First-principles data

Si on C's site near the interface of SiO2 on the polar faces of 4H-SiC, 3.0 Å into the 4H-SiC from interface 2, the C face, (000-1), of 4H-SiC against SiO2, at a site bonded to 4 Si | HISS (remark: one site in one model; a metastable level in HSE06; the same calculation in HSE06 missed its lab check) | thermodynamic charge-state transition energy (-1/-2) measured from the valence band top of 4H-SiC 3.42 eV